Calculated properties

formula	system	method	remark	result
OH-terminated α-cristobalite SiO2(101) bearing 4.9 single Si–OH groups per square nanometer	N atom (in C9H17N2Zr; bonded to 2 C and Zr; accepting an H bond from O; one of 2 alike) of the adsorbed product of the step O-H* + ZrCp(NMe2)3 → O-Zr(C5H5)(NMe2)2* + HNMe2, θ = 0.61 nm⁻²	PBEsol ΔSCF on r2SCAN+rVV10 geometries	its lab check passed, but had no case like this; the product may have lower forms	N 1s binding energy (referenced to the vacuum level of the adsorbate-free surface, calibrated to one measured line) 403.64 eV
bare Ge(100) in the p(2×2) buckled-dimer reconstruction	N atom (bonded to 2 C and Si, and to Ge of the surface) of intact adsorbed SiMe3(NMe2), θ = 0.78 nm⁻²	HSE06 ΔSCF on r2SCAN+rVV10 geometries	its lab check passed, but had no case like this	N 1s binding energy (referenced to the vacuum level of the adsorbate-free surface, calibrated to one measured line) 404.63 eV
hydroxylated monoclinic HfO2(-111), with 2.3 terminal OH and 2.3 bridging OH per nm²	N atom (bonded to 3 C, and to Hf of the surface) of intact adsorbed NMe3, coverage 0.76 per nm²	r2SCAN ΔSCF on r2SCAN+rVV10 geometries	its lab check passed, but had no case like this	N 1s binding energy (referenced to the vacuum level of the adsorbate-free surface, calibrated to one measured line) 404.82 eV
pristine GaN (10-10) facet	surface N atom (bonded to 3 Ga, and to Hf of the adsorbate; 0.2 Å above the adsorbate-free surface's top heavy atom) beside the adsorbed product of the step Hf(NMe2)4 → Hf(NMe2)3* + NMe2*, θ = 1.01 nm⁻²	PBEsol ΔSCF on r2SCAN+rVV10 geometries	its lab check passed, but had no case like this; the product may have lower forms	N 1s binding energy (referenced to the vacuum level of the adsorbate-free surface, calibrated to one measured line) 402.21 eV; N 1s binding energy shift relative to the substrate peak 0.13 eV
β-Si3N4(0001) with 6.0 NH2 and 6.0 NH per nm²	surface N atom (bonded to 2 Si, and to Zr of the adsorbate; 1.4 Å below the adsorbate-free surface's top heavy atom) beside the adsorbed product of the step N-H* + ZrCl4 → N-ZrCl3* + HCl, coverage 0.67 per nm²	HSE06 ΔSCF on r2SCAN+rVV10 geometries	its lab check passed, but had no case like this; the product may have lower forms	N 1s binding energy (referenced to the vacuum level of the adsorbate-free surface, calibrated to one measured line) 399.95 eV; N 1s binding energy shift relative to the substrate peak -0.49 eV
clean Ru(0001) surface	N atom (in C2H6N; bonded to 2 C, and to 2 Ru of the surface) of the adsorbed product of the step Ti(NMe2)4 → Ti(NMe2)3* + NMe2*, θ = 0.99 nm⁻²	PBEsol ΔSCF on r2SCAN+rVV10 geometries	its lab check passed, but had no case like this; the product may have lower forms	N 1s core-electron binding energy (CEBE) from EF on a scale anchored to one measured line 398.66 eV
AlN(10-10), with one NH2 on each top Al and one H on each top N	surface N atom (bonded to 2 H and Al, and to Hf of the adsorbate; donating an H bond to N; 0.1 Å above the adsorbate-free surface's top heavy atom) beside the adsorbed product of the step N-H* + Hf(NMe2)4 → N-Hf(NMe2)3* + HNMe2, coverage 1.08 per nm²	r2SCAN ΔSCF on r2SCAN+rVV10 geometries	its lab check passed, but had no case like this; the product may have lower forms	N 1s binding energy (referenced to the vacuum level of the adsorbate-free surface, calibrated to one measured line) 402.26 eV; N 1s binding energy shift relative to the substrate peak 1.40 eV; initial-state contribution to the substrate-referenced nitrogen 1s binding-energy shift 0.53 eV; screening component of the substrate-referenced nitrogen 1s binding-energy shift 0.87 eV
clean Rh(111) surface	N atom (in C6H18N3Si; bonded to 2 C and Si, and to Rh of the surface; one of 2 alike) of reacted SiH(NMe2)3 (split into C6H18N3Si (on Rh) and H (on Rh)), θ = 1.01 nm⁻²	r2SCAN ΔSCF on r2SCAN+rVV10 geometries	its lab check passed, but had no case like this; other products may be lower	N 1s core-electron binding energy (CEBE) from EF on a scale anchored to one measured line 398.98 eV